First-principles data

crystal; system; theory; remark; result
the reaction SiH2OCH(CH2N(CH3)2)(CH3)* → SiHOCH(CH2N(CH3)2)(CH3)* + H* on Ni(111); -; harmonic transition-state theory on r2SCAN+rVV10//rev-vdW-DF2; the same calculation in rev-vdW-DF2 missed its lab check on barriers; base-10 logarithm of the per-site reverse rate constant in s⁻¹ at 300 °C and unit coverages 10.3
the aqueous cleavage of the Hf-O bond of Hf(OH)3-OHf(OH)3 (a cluster model of HfO2) by H3PO4; 3 further explicit waters, etchant at 1 mol/L, a path on which the metal first binds the new group; ωB97M-V/SMD//B3LYP-D4; "this method missed its lab check; includes the metal's uptake of water; the metal may hold too few waters; forms with a further bridge, which can be much lower, were left out"; "Eel(reactant complex) − Eel(separated reactants) -190.1 kJ/mol; electronic energy of the Hf–O bond-forming first transition state with respect to the separated reactants -168.6 kJ/mol; relative electronic energy of the intermediate with the bond uncleaved and a new ligand other than water at the metal center (separated reactants = 0) -221.3 kJ/mol; electronic energy of the hafnium–oxygen bond cleavage transition state (TS2) referenced to the infinitely separated reactants -158.4 kJ/mol; electronic energy of the post-reaction complex with respect to the separated reactants -157.6 kJ/mol"
amorphous Ga2O3; O atom (bonded to 3 Ga at 1.82 to 1.93 Å), defect-free, melt-quenched sample 4; r²SCAN; "such values missed their lab check; a learned potential made the glass"; "¹⁷O quadrupole coupling constant (C_Q) 3.89 MHz; asymmetry ηQ of the quadrupole coupling tensor 0.48"
amorphous In-Ga-Zn-O (In:Ga:Zn = 3:2:1); "O atom (bonded to 3 In; 3.45 Å from the defect) at interstitial H (charge -1; as H on metal; nearest metals In at 1.7 Å, In at 2.0 Å, Ga at 2.6 Å, Ga at 2.7 Å and Ga at 3.5 Å)"; r²SCAN; "not checked against measurements; a learned potential made the glass; usually not the lowest form at this charge; without the cell's charged background, about 0.2 eV higher per unit of positive charge; with the core hole its sign may differ"; "O 1s binding energy shift without final-state effects, relative to the O average in the defect-free film -0.36 eV; change in the atom's initial-state O 1s binding energy on introducing the defect 0.24 eV"